Calculated properties

Crystal, Symmetry, System, Theory, Remark, Result
Ni3Bi2Se2, No. 199, "neutral Se monovacancy, 28-atom cell", rMS-RPBEl, -, density of states within about 0.4 eV of the Fermi level 0.400 states/eV per atom
Mn3Fe5, R-3m, -, MEAM (force field), not the ground state; without LO-TO splitting, top optical phonon 248 cm-1